Simulation summary

Within r²SCAN on HSE06 geometries, a complex of Al-site Ge and Al-site Zn (GeAl–ZnAl) in 2H-AlN (charge -1, spin 1/2, about C1 symmetry, nucleus: N with 3 Al at 1.87 to 1.89 Å and 1 Ge at 2.00 Å, 2.0 Å from the atom with the most spin) (remark: this charge is never the stable one) is found to have a quadrupole coupling eQVzz/h of ¹⁴N of 1.45 MHz and a net spin on the atom (in its Voronoi cell) of 0.130 electrons. Ga-site Nb (NbGa) in wurtzite GaN (P6$_{3}$mc) (charge 0, spin 1, about C3v symmetry, nucleus: N with 4 Ga at 1.94 to 1.96 Å, 5.07 Å from the atom with the most spin, mean of 3 alike) was studied in r²SCAN on HSE06 geometries, where its quadrupole coupling eQVzz/h of ¹⁴N equals -0.04 MHz and its net spin on the atom (in its Voronoi cell) equals 0.004 electrons.